Simulation summary

the second transition state in the aqueous cleavage of the Ge-Ge bond of Ge(GeH3)(OH)2-GeH3 (a cluster model of germanium) by HF2⁻, 3 further explicit waters, etchant at 1 mol/L, associative path; at this point: Ge-Ge breaks and H transfer by ωB97M-V/SMD//B3LYP-D4 → Wiberg bond index of the Ge–Ge bond to the leaving group 0.28, intrinsic atomic orbital (IAO) charge on the Ge center 1.27 e, IAO charge on the leaving Ge -0.27 e
first transition state in the aqueous oxidation of the Ge-Ge bond of Ge(GeH3)(SiH3)(OH)-GeH3 (a cluster model of SiGe) by H2O2, 3 further explicit waters, etchant at 1 mol/L, multistep oxidation; at this point: Ge-O forms and 3 H transfers by ωB97M-V/SMD//B3LYP-D4 → Wiberg bond index of the Ge–Ge bond to the leaving group 0.97, intrinsic atomic orbital (IAO) charge on the Ge center 0.42 e, IAO charge on the leaving Ge 0.28 e, Ge-O WBO (bond being formed) 0.17
transition state in the aqueous oxidation of the Ge-Ge bond of GeH2(GeH3)-GeH3 (a cluster model of germanium) by Cl2, 3 further explicit waters, etchant at 1 mol/L, one-step oxidation; at this point: 2 Ge-Cl bonds form, Ge-Ge breaks and Cl-Cl breaks by ωB97M-V/SMD//B3LYP-D4 → Wiberg bond index of the Ge–Ge bond to the leaving group 0.68, intrinsic atomic orbital (IAO) charge on the Ge center 0.17 e, IAO charge on the leaving Ge 0.39 e, Ge-Cl WBO (bond being formed) 0.28
first intermediate in the aqueous cleavage of the Ge-Ge bond of Ge(GeH3)(OH)2-GeH3 (a cluster model of germanium) by water (helped by ethylenediamine), 3 further explicit waters, etchant at 1 mol/L, associative path; at this point: adduct by ωB97M-V/SMD//B3LYP-D4 → Wiberg bond index of the Ge–Ge bond to the leaving group 0.93, intrinsic atomic orbital (IAO) charge on the Ge center 0.93 e, IAO charge on the leaving Ge 0.23 e
first transition state in the aqueous cleavage of the Ge-Ge bond of Ge(GeH3)(OH)2-GeH3 (a cluster model of germanium) by H2F3⁻, 3 further explicit waters, etchant at 1 mol/L, associative path; at this point: Ge-F forms by ωB97M-V/SMD//B3LYP-D4 → Wiberg bond index of the Ge–Ge bond to the leaving group 0.94, intrinsic atomic orbital (IAO) charge on the Ge center 0.92 e, IAO charge on the leaving Ge 0.28 e, Ge-F WBO (bond being formed) 0.10